Computed values

| Crystal | Space group | Case | Method | Remark | Result | experiment |
|---|---|---|---|---|---|---|
| scandium indium nitride (ScInN2) | #123 | (1 1 0)-oriented surface, slab thickness = 4.5 Å | GGA-PBEsol | - | surface energy 1.03 J/m² | - |
| indium gallium aluminum oxide (In2GaAlO4) | #164 | neutral Al_i defect, 32-atom host supercell, chemical potentials taken from the elemental phases | PBE+D4 | doubtful: it includes the strain energy of another functional's geometry | formation energy 1.54 eV | - |
| AlMg2N2I | #119 | Co_Mg defect (4-fold site), 1/10 substitution | GGA-PBEsol | - | calculated gap between filled and empty levels 0.386 eV | - |
| cadmium zinc telluride (CdZnTe2) | #156 | (11-20)-oriented surface, slab thickness = 6.8 Å | PBE+D3(BJ) | - | calculated smallest direct gap 1.874 eV | - |
| chalcopyrite MgSnAs2 | I-42d | (110) surface, 8.6 Å film | r²SCAN | - | ionization energy 5.40 eV | - |
| HfTi2N3 | Immm | - | SevenNet-l3i5 (machine-learned potential) | - | volume 10.4 Å³ per atom | - |
| indium gallium nitride (InGaN2) | #26 | (0 1 0)-oriented surface, slab thickness = 5.9 Å | GGA-PBE | - | ionization energy 5.14 eV | - |
| Sn2TiS3Se3 | #146 | two-dimensional (2D) nanosheet, 3L | r²SCAN+rVV10 | doubtful | ionization energy 6.38 eV | - |
| BaPbTi2O6 | I4mm | neutral Ti interstitial, 30-atom cell | GGA-PBEsol | - | largest shift of a host atom 0.506 Å | - |
| InGaAlN3 | P21 | (001) surface, 9.8 Å film | GGA-PBEsol | - | electron affinity 4.53 eV | - |
| Ge3Si3N8 | #174 | neutral Ge_i defect, 28-atom host supercell, chemical potentials taken from the elemental phases | GGA-PBE | doubtful: it includes the strain energy of another functional's geometry | formation energy 5.21 eV | - |
| wurtzite CdS | - | (10-10)-oriented surface, slab thickness = 10.7 Å | GGA-PBE | - | ionization energy 5.91 eV | CdS (P63mc): ionisation energy = 7.21 eV |